{"formula": "In2BiSbS4", "sg": "P2/m", "xc": "WC", "remark": "doubtful: it includes the strain energy of another functional's geometry", "formation energy [eV/atom]": -0.33}